DFT results

## trigonal GaSiTe3 (space group P-31m)
r2SCAN+rVV10 results
G: 16 GPa
elastic modulus: 41 GPa

## orthorhombic Na2ZnSe2 (space group Ibam)
r2SCAN+rVV10 results
G: 13 GPa
elastic modulus: 35 GPa

## orthorhombic SrZn2O3 (space group Cmc2_1)
r2SCAN results
G: 29 GPa
elastic modulus: 81 GPa

## tetragonal LaRh2GeP (space group P4/nmm)
r2SCAN results
G: 58 GPa
elastic modulus: 155 GPa

## TiNb3B8 (space group P6/mmm)
r2SCAN results
G: 225.2 GPa
elastic modulus: 535 GPa

## cubic AlSb (space group F-43m)
r2SCAN+rVV10 results
G: 32 GPa
elastic modulus: 81 GPa
measured: shear modulus = 33 GPa (polycrystal, 298 K), Young's modulus = 79.4 GPa (zincblende, isotropic polycrystal average)

## tetragonal Pt2Sn (space group I4/mmm)
r2SCAN results
G: 42 GPa
elastic modulus: 117 GPa

## tetragonal PdCrTiO6 (space group P4_2nm)
r2SCAN+U results
G: 88 GPa
elastic modulus: 234 GPa

## Rb2SnAs2O6 (space group R-3m)
r2SCAN+rVV10 results
G: 36 GPa
elastic modulus: 91 GPa

## orthorhombic MnCoB2 (space group Pmc2_1)
r2SCAN results
G: 155 GPa
elastic modulus: 387 GPa

## tetragonal ordered BeTe0.5Se0.5 (space group I-42d)
r2SCAN results
G: 49 GPa
elastic modulus: 119 GPa

## monoclinic Er2Si4CN6 (space group P2_1/c)
r2SCAN results
G: 111 GPa
elastic modulus: 278 GPa

## orthorhombic Hf6PtC4 (space group Cmcm)
r2SCAN results
G: 135 GPa
elastic modulus: 333 GPa

## Co (space group Fm-3m)
r2SCAN results
G: 107 GPa
elastic modulus: 276 GPa
measured: Young's modulus = 199.7 GPa (β (fcc), 298 K); Co (P63/mmc): shear modulus = 80 GPa (298 K)

## orthorhombic NbCoB2 (space group Pnma)
r2SCAN results
G: 184 GPa
elastic modulus: 452 GPa

## Heusler Co2FeIn (space group Fm-3m)
r2SCAN results
G: 74 GPa
elastic modulus: 194 GPa

## monoclinic FeZrSbO6 (space group P2_1/c)
r2SCAN results
G: 68 GPa
elastic modulus: 174 GPa

## rhombohedral Ac6OsO12 (space group R-3)
r2SCAN results
G: 45 GPa
elastic modulus: 120 GPa

## tetragonal CuCr2O4 (space group I4_1/amd)
r2SCAN+U results
G: 83 GPa
elastic modulus: 218 GPa

## monoclinic AuI2 (space group C2/m)
r2SCAN+rVV10 results
G: 8 GPa
elastic modulus: 20 GPa

## tetragonal Ca4LaTe5 (space group I4/mmm)
r2SCAN+rVV10 results
G: 28 GPa
elastic modulus: 69 GPa

## rhombohedral Sc2SnSe (space group R-3m)
r2SCAN results
G: 32 GPa
elastic modulus: 83 GPa

## wurtzite-derived CdGeN2
r2SCAN+rVV10 results
G: 75 GPa
elastic modulus: 195 GPa

## KAg3TeSe (space group P-1)
r2SCAN+rVV10 results
G: 10 GPa
elastic modulus: 27 GPa

## rhombohedral Li3F2 (space group R-3m)
r2SCAN+rVV10 results
G: 22 GPa
elastic modulus: 56 GPa

## triclinic Pd7Au4Cd (space group P-1)
r2SCAN results
G: 47 GPa
elastic modulus: 128 GPa

## tetragonal Te5O4F22 (space group I4_1/a)
r2SCAN results
G: 4 GPa
elastic modulus: 9 GPa

## cubic SrCu3Mn4O12 (space group Im-3)
r2SCAN+U results
G: 129 GPa
elastic modulus: 322 GPa

## orthorhombic Ba2Au3Si (space group Fmmm)
r2SCAN+rVV10 results
G: 21 GPa
elastic modulus: 56 GPa

## perovskite TbGaO3
r2SCAN results
G: 94 GPa
elastic modulus: 245 GPa

## triclinic ZnAuGaS3 (space group P1)
r2SCAN+rVV10 results
G: 22 GPa
elastic modulus: 58 GPa

## Li4TaNb3O12 (space group R3)
r2SCAN results
G: 72 GPa
elastic modulus: 181 GPa